Simulation summary

Q: What does PBEsol on HSE06 geometries give for interstitial H adjacent to interstitial O in ferroelectric orthorhombic HfO₂ (charge 0, spin 1/2, about C1 symmetry, nucleus: Hf with 8 O at 2.09 to 2.58 Å, 2.12 Å from the atom with the most spin) (remark: this charge is never the stable one; the electron may be partly the host's own; the isotropic part lacks core polarization)?
A: The isotropic hyperfine coupling constant of ¹⁷⁷Hf is -10.7 MHz and the ¹⁷⁷Hf anisotropic hyperfine parameter b (A∥ = a + 2b) is 0.61 MHz.